{"compound": "baddeleyite (ZrO2)", "system": "pair made of strontium replacing zirconium and an oxygen-site vacancy, charge -1, spin 1/2, on the O site with 3 Zr at a mean 2.09 Å, about C1 symmetry, nucleus: Zr with 6 O at 2.07 to 2.18 Å, with the most spin", "method": "r2SCAN on HSE06 geometries", "remark": "hardly checked against measurements for such a metal; the orbital term is left out, and may be large; the isotropic part lacks core polarization; in a test radical the isotropic part was over 25% off the all-electron value", "b(⁹¹Zr) (axial hf coupling, A∥ = a + 2b) [MHz]": -14.4}
{"compound": "ordered Hf0.5Zr0.5O2", "space_group": "Pc, no. 7", "system": "chromium replacing hafnium, polar orthorhombic phase, Hf and Zr in alternate (001) planes, charge -1, spin 3/2, about C1 symmetry, nucleus: Zr with 7 O at 2.04 to 2.27 Å, 3.36 Å from the atom with the most spin", "method": "r2SCAN on HSE06 geometries", "remark": "hardly checked against measurements for such a metal; the isotropic part lacks core polarization; in a test radical the isotropic part was over 25% off the all-electron value", "b(⁹¹Zr) (axial hf coupling, A∥ = a + 2b) [MHz]": -0.28}